Within r2SCAN, O on N's site in a stack of amorphous Ta2O5 between TiN(001) electrodes (in the electrode's outer plane at interface 1, at a site bonded to 1 Ta + 5 Ti, 8.6×10¹³ per cm²) (remark: one site in one model) is found to have a length of the O atom's shortest bond, to Ta of 2.15 Å and a Bader charge of the O atom of -1.44 e.